First-principles data

Si(111) with one Cl on each top Si atom, etch step (*Si)2SiCl2 → the surface without it + SiCl2(g) (SiCl2 leaving; once the site has reacted with 1 HCl), 1.15 nm² supercell | RPBE//r2SCAN+rVV10 (remark: r2SCAN+rVV10 missed its lab check on barriers; includes the strain of a crowded layer) | activation energy: 1.36 eV | activation energy of the reverse reaction, measured from an intermediate: 0.43 eV | effective barrier including desorption, defined as the largest rise from any state to a later state: 1.36 eV
amorphous SiO₂ surface with 4.1 OH nm⁻², etch step (*O)3Si(OH) + HCl(g) → (*O)2SiCl(OH) + *OH (HCl breaking the Si-O back bond), initial first coordination shell of one Si: four O neighbors at 1.59, 1.61, 1.64, 1.65 Å, in-plane cell area 1.45 nm² | r2SCAN+rVV10 (remark: this method missed its lab check on barriers; one patch of a glass that a learned potential made; one site of one small amorphous model; the surface is metastable, as it has a lower form) | forward activation barrier starting from the adsorbed reactant: 1.25 eV | apparent activation barrier relative to the separated reactants: 0.74 eV | reverse reaction barrier: 0.23 eV